Simulation summary

GGA-PBEsol run on hexagonal intermetallic Mn3Rh2Al3 [P-6m2] (remark: doubtful: it includes the strain energy of another functional's geometry) finished: formation energy per atom = -0.2 eV atom⁻¹
WC run on monoclinic intermetallic TaMoW2 [P2/m] (remark: doubtful: it includes the strain energy of another functional's geometry) finished: formation energy per atom = -0.1 eV atom⁻¹
GGA-PBE run on tetragonal intermetallic AgCuSn [I4mm] finished: formation energy per atom = 0.1 eV atom⁻¹
MACE-MPA-0 (machine-learned potential) run on trigonal indium gallium aluminum oxide (In2GaAlO4) [P-3m1] finished: formation energy per atom = -1.9 eV atom⁻¹
GGA-PBE run on rhombohedral bismuth aluminum oxide (BiAlO3) [R32] finished: formation energy per atom = -1.8 eV atom⁻¹
PET-OMat-S (machine-learned potential) run on Sc2AlBN4 [Pm] finished: formation energy per atom = -1.2 eV atom⁻¹
r²SCAN run on A-type yttrium oxide [P-3m1] (remark: doubtful: it includes the strain energy of another functional's geometry) finished: formation energy per atom = -3.8 eV atom⁻¹ [experiment: Y2O3 (cubic, Ia-3): formation enthalpy -455.4 kcal/mol (298 K)]
PET-OMat-S (machine-learned potential) run on rhombohedral MgHgPBr [R3m] finished: formation energy per atom = -0.5 eV atom⁻¹
rev-vdW-DF2 run on Pb5SSe2Te2 [Imm2] (remark: doubtful: it includes the strain energy of another functional's geometry) finished: formation energy per atom = -0.5 eV atom⁻¹
PBE+U run on σ-nickel pyrophosphate [P21/c] finished: formation energy per atom = -2.2 eV atom⁻¹
PET-OMat-S (machine-learned potential) run on hexagonal intermetallic NiPd [P-6m2] finished: formation energy per atom = 0.1 eV atom⁻¹
GGA-PBEsol run on trigonal Ga6P2As3Sb [P3m1] finished: formation energy per atom = -0.1 eV atom⁻¹
DFT-LDA run on trigonal Ca3P2As4Cl4 [P3m1] (remark: doubtful: it includes the strain energy of another functional's geometry) finished: formation energy per atom = -0.8 eV atom⁻¹
PET-MAD-S 1.6 (machine-learned potential) run on RbCuTiN2 [P-4m2] finished: formation energy per atom = -0.7 eV atom⁻¹
GGA-PBE run on monoclinic zirconium titanium niobium nitride (ZrTi2NbN4) [P2/m] (remark: doubtful: it includes the strain energy of another functional's geometry) finished: formation energy per atom = -1.5 eV atom⁻¹
r²SCAN run on rhombohedral indium niobium oxide (InNbO3) [R32] (remark: doubtful: it includes the strain energy of another functional's geometry) finished: formation energy per atom = -2.1 eV atom⁻¹
GGA-PBE run on monoclinic Mg2SSe [Cm] (remark: doubtful: it includes the strain energy of another functional's geometry) finished: formation energy per atom = -1.3 eV atom⁻¹
SevenNet-l3i5 (machine-learned potential) run on orthorhombic intermetallic WCoIr [Imma] finished: formation energy per atom = -0.1 eV atom⁻¹
DFT-LDA run on hexagonal tantalum tungsten sulfide (TaWS4) [P-6m2] (remark: doubtful: it includes the strain energy of another functional's geometry) finished: formation energy per atom = -1.1 eV atom⁻¹
GGA-PBE run on Ca2TiGeO6 [P4/mmm] (remark: doubtful: it includes the strain energy of another functional's geometry) finished: formation energy per atom = -2.6 eV atom⁻¹
GGA-PBE run on monoclinic Ru5GeSi2 [P2/m] finished: formation energy per atom = -0.3 eV atom⁻¹
GGA-PBEsol run on Ta5O12 [C2] (remark: doubtful: it includes the strain energy of another functional's geometry) finished: formation energy per atom = -2.7 eV atom⁻¹
PET-OMAD-S (machine-learned potential) run on trigonal HfZr2CN2 [P3m1] finished: formation energy per atom = -1.7 eV atom⁻¹
r²SCAN run on tetragonal lithium strontium tantalum sulfide (Li2SrTa2S7) [I4/mmm] finished: formation energy per atom = -1.3 eV atom⁻¹
revPBE run on tetragonal Sr2ScS3F [I4mm] (remark: doubtful: it includes the strain energy of another functional's geometry) finished: formation energy per atom = -2.4 eV atom⁻¹
GGA-PBE run on orthorhombic barium silver titanium selenide (BaAg2TiSe4) [I222] (remark: doubtful: it includes the strain energy of another functional's geometry) finished: formation energy per atom = -0.9 eV atom⁻¹
DFT-LDA run on trigonal indium aluminum arsenide (In2AlAs3) [P3m1] finished: formation energy per atom = -0.3 eV atom⁻¹
vdW-DF-cx run on MoReS4 [R3m] finished: formation energy per atom = -0.8 eV atom⁻¹
PET-OMat-S (machine-learned potential) run on trigonal intermetallic Ag2Sn3 [P-3m1] (remark: doubtful: it relaxed to a cell whose proportions differ from the given one's by over 8%) finished: formation energy per atom = 0.1 eV atom⁻¹
GGA-PBEsol run on trigonal In4Al2P3Sb3 [P3m1] finished: formation energy per atom = -0.1 eV atom⁻¹
SevenNet-0 (machine-learned potential) run on shandite-type Pd3Pb2S2 finished: formation energy per atom = -0.4 eV atom⁻¹
PBE+U run on orthorhombic barium chromium tungsten oxide (Ba4Cr6WO16) [Fmm2] finished: formation energy per atom = -2.4 eV atom⁻¹